[SevenNet-0 (machine-learned potential)] hexagonal Gd2O3: highest phonon frequency at q = 0 for the cell used in the calculation = 551.2 1/cm
[CAM-B3LYP] spinel Mg2SiO4: calculated band gap = 10.44 eV [experiment: Mg2SiO4 (forsterite, Pnma): optical gap = 7.5 eV (single crystal, onset of absorption, possibly excitonic, band gap may be higher, optical transmission)]
[PBEsol] CrFe4Pd (F-43m) (remark: doubtful): lowest optical phonon frequency at Γ (imaginary shown as negative) = 132.8 1/cm
[PET-OMAD-S (machine-learned potential)] Al3 Ga1 Lu1 Ti2 (Fmm2, orthorhombic): K_0 = 90 GPa